- K2UO2S2 (C2/m): DFT (r2SCAN) abs(C_Q) for S 8.47 MHz, frequency of the uppermost S NQR line 4.24 MHz
- C9H17NO3 (P21): r2SCAN+rVV10 m*_h,b 10 m_0, hole band mass in a direction inclined at 14° to [100] 20 m_0
- RbCdPuTe3 (Cmcm): r2SCAN+rVV10 m*_DOS (electrons) 4.7 m_0, CB effective density of states at 300 K 2.6e+20 per cm³, energy separation to the next conduction band of the same spin 0.01 eV, spin splitting between the conduction band edges 1.20 eV, m_h* 0.62 m_0, valence-band density-of-states effective mass 0.42 m_0
- Ca2Rh12Si7 (P-3): DFT (r2SCAN) color coordinate L* 79, a* (CIELAB colour) 0.00, b* value 4, CIELAB chroma C* 4
- LaPtTe (C2/m): r2SCAN+rVV10 absorptive part of the interband relative permittivity at 3 eV 14, absorptive part of the interband relative permittivity at 5 eV 9.5
- Ba3Ag3Sn (C2/m): DFT (r2SCAN) theoretical band-gap energy (incl. SOC) 0.00 eV
- PbUHfS6 (P-31c): r2SCAN+rVV10 average partial charge on lead by Bader partitioning 1.20 e, average partial charge on uranium by Bader partitioning 2.19 e, average partial charge on hafnium by Bader partitioning 2.23 e, average partial charge on sulfur by Bader partitioning -0.94 e
- ScAu2Ga (P63/mmc): DFT (r2SCAN) absorption cross section per unit volume of a small sphere in water from 400 to 700 nm 15 μm²/μm³, absorption cross section per unit volume of a small sphere in water from 700 to 1350 nm 6.4 μm²/μm³
- LaSb2O6 (P-31m): DFT (r2SCAN) density of electronic states at ε_F 0.25 per eV per atom
- Ni4PdAlP (P4/mmm): DFT (r2SCAN) 450 nm reflectance 56 %, 550 nm reflectance 59 %, 633 nm reflectance 65 %, 650 nm reflectance 65 %
- Na2BaSi2O6 (P21): DFT (r2SCAN) first-order pressure coefficient of the electronic gap 76.1 meV/GPa, theoretical slope of E_g versus the natural logarithm of volume -4.66 eV, theoretical direct-gap volume deformation potential a_V -4.73 eV, hydrostatic bulk modulus 61.2 GPa
- Ca2Pt4CuAl3 (P-4m2): DFT (r2SCAN) 450 nm reflectance 52 %, 550 nm reflectance 63 %, 633 nm reflectance 63 %, 650 nm reflectance 64 %